First-principles data

CaMg3 [P63/mmc], (10-10) facet, 11.7 Å film / DFT (LDA) (remark: doubtful: it includes the strain energy of another functional's geometry) / surface energy 0.67 J/m2